DFT results

At the DFT (r2SCAN) level, MoAlB4 (#191) (-2.4% uniaxial strain along [1-100]) (remark: without LO-TO splitting) shows a highest phonon wavenumber at q = 0 (without LO–TO splitting) of 960 cm⁻¹.
At the PET-MAD-S 1.6 (machine-learned potential) level, Zr2Ag3 (#129) (+2% biaxial strain in the (100) plane) (remark: without LO-TO splitting) shows a highest phonon wavenumber at q = 0 (without LO–TO splitting) of 198 cm⁻¹.
According to SG4, MgCd3S2Se2 (#160) has a minimum optical phonon frequency ω_min at the Γ point (imaginary modes negative) of 28.75 cm⁻¹.
According to MACE-MPA-0 (machine-learned potential), Sr2IrAuC (#123) (remark: without LO-TO splitting) has a highest phonon wavenumber at q = 0 (without LO–TO splitting) of 652 cm⁻¹.
According to rSCAN, MgPd3Pt2 (#164) (remark: doubtful: it includes the strain energy of another functional's geometry) has a formation enthalpy of -0.30 eV atom⁻¹.
According to DFT (r2SCAN), MgSO4 (Pmn21) has a calculated min. direct gap of 6.895 eV.
At the hybrid DFT (HSE06) level, Sc3Ni2Ga (#123) (remark: without LO-TO splitting) shows a highest phonon wavenumber at q = 0 (without LO–TO splitting) of 286 cm⁻¹.
At the r2SCAN+D4 level, RbSrTlCl6 (#149) (on the lattice of CsSrTlCl6) shows a minimum optical phonon frequency ω_min at the Γ point (imaginary modes negative) of 27.29 cm⁻¹, a ⟨ε∞⟩ of 2.500, an isotropically averaged refractive index n(λ → ∞) of 1.581 and a birefringence Δn (ne − no) of -0.087.
At the MACE-MPA-0 (machine-learned potential) level, Nb3N2 (#167) shows a minimum optical phonon frequency ω_min at the Γ point (imaginary modes negative) of 150.3 cm⁻¹.
According to DFT (r2SCAN), manganese metasilicate (#148) (+1.6% biaxial strain in the (0001) plane, other dimensions held) has a net spin moment of 0.00 Bohr magnetons per atom.
According to PET-OMat-S (machine-learned potential), Cd2MnS3 (#186) (+3% biaxial strain in the (11-20) plane) (remark: not the ground state) has an E_strained − E_unstrained of 11.00 meV/atom and a mean in-plane normal stress in the tension-positive convention of 2.410 GPa.
According to mBEEF, Cs4RbCuO2Te (#123) has an atomic volume of 38.2 A^3/atom.
According to PET-OMAD-S (machine-learned potential), In3AlP2As2 (#38) (remark: without LO-TO splitting) has a highest phonon wavenumber at q = 0 (without LO–TO splitting) of 363 cm⁻¹.
At the DFT-PBEsol level, BaSr2NiO4 (C2/c) shows an atomic volume of 16.0 A^3/atom.
According to hybrid DFT (HSE06), ZnMgPtSb (#216) has an electronic DOS in a window of about ±0.2 eV centered on the Fermi energy of 0.443 states/eV per atom and a mean Fermi velocity ⟨vF⟩ of 8.388 10⁵ m/s.
According to MS-PBEl, IrPt4 (I4/m) has an atomic volume of 14.7 A^3/atom.
According to MACE-MPA-0 (machine-learned potential), ZrNbAlC (P63mc) has a Voigt–Reuss–Hill shear modulus of 82.63 GPa, a Young's modulus E in the Hill approximation of 207.7 GPa, a c11 of 242.9 GPa, a c12 of 88.69 GPa, a c13 of 91.72 GPa and a c33 of 252.4 GPa.
According to PBEsol+D3, K4HClBr2 (#10) (+2.25% biaxial strain in the (001) plane, other dimensions held) has an E_strained − E_unstrained of 1.668 meV/atom and a mean in-plane normal stress in the tension-positive convention of 0.694 GPa.
At the hybrid DFT (HSE06) level, BaCa2Zn2 (Cmmm) (remark: without LO-TO splitting) shows a highest phonon wavenumber at q = 0 (without LO–TO splitting) of 169 cm⁻¹.
At the DFT (LDA) level, HfTiAl4 (F-43m) shows a calculated band gap of 0.00 eV.
At the DFT-PBEsol level, NbWRu6Si4 (#139) (at 2 GPa) shows a relative volume variation of -0.689 %.
At the DFT-PBEsol level, Zr2Co2BiSb (#115) (1 + 1 superlattice) shows an average κL at 300 K of 15.69 W/(m K), a phonon thermal conductivity perpendicular to the c-axis at 300 K of 15.94 W/(m K), a κph ∥ c at 300 K of 15.21 W/(m K) and a Tr(κL)/3 at 300 K with zero isotopic mass variance of 16.08 W/(m K).
According to r2SCAN+D4, CdAgCl3 (#162) (remark: doubtful: it includes the strain energy of another functional's geometry) has a formation enthalpy of -1.09 eV atom⁻¹.
At the DFT-PBEsol level, SrAgZnSi2 (#119) shows a c33 of 153.5 GPa, a c44 of 62.80 GPa, a directionally averaged bare plasma frequency of 4.763 eV, a ħω_p,ab of 4.964 eV, a c-axis Drude plasma frequency of 4.334 eV and a ρ0λ averaged over transport directions of 18.54 10⁻¹⁶ Ω m².